Simulation summary

We ran DFT-PBEsol on inverse Heusler Fe2CoSi (space group F-43m) and found that its mean spin polarization of the phonon-limited electrical conductivity is 38 %, its maximum spin polarization of the phonon-limited current over all directions is 38 %, its magnitude of the average transport spin polarization (electron–phonon scattering only) is 38 % and its phonon contribution to the resistivity at T = 300 K along the best-conducting axis is 10.27 μΩ cm.
When Zn2Sn2Sb3P (space group C2) is calculated with DFT-r2SCAN, the cell volume per atom is 29.1 Å³ per atom.
We ran r2SCAN+rVV10 on MgBeSn2P4 (space group I-4) and found that its κ_ph,a (300 K, r2SCAN BTE) is 20.58 W/(m K), its BTE-calculated b-direction phonon thermal conductivity κ_ph at 300 K in r2SCAN is 20.58 W/(m K), its κ_L along c at 300 K (r2SCAN-BTE) is 19.61 W/(m K), its Λ_50 at 300 K (phonon BTE, r2SCAN) is 271.4 nm, its isotropic average of the lattice thermal conductivity tensor at 300 K without isotopic disorder (phonon Boltzmann equation, r2SCAN meta-GGA) is 21.96 W/(m K) and its fractional four-phonon contribution to the inverse lifetime of heat-carrying phonons at 300 K from Boltzmann transport theory at the r2SCAN level is 6.5 %.
When La4As3S (space group Cmmm) is calculated with DFT-r2SCAN, the bulk modulus B is 73 GPa.
When Ca2Ni3O8 (space group C2/m) is calculated with r2SCAN+rVV10, the shear elastic modulus is 60 GPa and the modulus of elasticity is 159 GPa.
We ran DFT-HSE06 on HgAsF4 (space group P-1) and found that its calculated smallest valence-to-conduction band separation at the same k-point is 4.80 eV and its calculated E_g (with SOC) is 4.74 eV.
We ran DFT-PBEsol on the (11-20) surface plane of Zr3O (space group R-3c) and found that its work function Φ is 3.73 eV.
When HfSnO4 (space group P2/c) is calculated with r2SCAN+rVV10, the mass density is 8.34 g/cm^3, the energy above the convex hull of competing phases is 33 meV atom⁻¹ and the cohesion energy is 6.47 eV/atom.
We ran DFT-HSE06 on Sr2GaSbO6 (space group R-3) and found that its cell volume per atom is 12.2 Å³ per atom.
When Sr2Ga2S5 (space group Pbca) is calculated with DFT-HSE06, the calculated smallest valence-to-conduction band separation at the same k-point is 3.77 eV.
When AgZn2InTe4 (space group I-42m) is calculated with Boltzmann equation in r2SCAN+rVV10, the relative coherence contribution to the lattice thermal conductivity at 300 K (BTE, r2SCAN) is 2.39 %, the ratio of largest to smallest principal lattice thermal conductivity at 300 K from the phonon Boltzmann equation at the r²SCAN level is 1.14, the lattice thermal conductivity along the least conductive direction at 300 K (BTE, r2SCAN) is 3.33 W/(m K), the mean ratio of phonon line width to phonon frequency at 300 K (DFT-BTE, r2SCAN) is 1.81 % and the average lattice thermal conductivity at 300 K (r2SCAN+rVV10) is 3.6 W/(m K).
When the (111) surface plane of antiperovskite Ti3TlC is calculated with DFT-r2SCAN, the specific surface energy is 2.22 J m⁻².